First-principles data

ωB97M-V//ωB97X-D3(BJ) predicts that gaseous WCl5(NHMe2) (name: pentachloro(dimethylamine)tungsten) has a change in the cation's energy on relaxing from the neutral's geometry of -0.21 eV and a change in the anion's energy on relaxing from the neutral's geometry of -0.27 eV.